crystal	case	method	remark	smallest-magnitude principal value of the ⁷⁵As hyperfine tensor [MHz]	arsenic-75 hyperfine tensor eigenvalue with the middle absolute value [MHz]	⁷⁵As principal hyperfine coupling constant of largest magnitude [MHz]
GaAs	H_i-Mg_Ga associate, charge -1, spin 1/2, about Cs symmetry, nucleus: As with 1 H at 1.71 Å, 3 Ga at 2.45 to 2.57 Å and 1 Mg at 2.58 Å, 1.71 Å from the atom with the most spin	HSE06	this charge is never the stable one; not fully relaxed; the isotropic part lacks core polarization; in a test radical the isotropic part was over 25% off the all-electron value	567	618	677